Simulation summary

- Na3Li5S4 (space group Pm): MACE-MPA-0+D3(BJ) (machine-learned potential) (remark: doubtful: the cell and its end members may not have kept one structure) mixing energy relative to Li2S and Na2S in the Pnma structure 42.84 meV per atom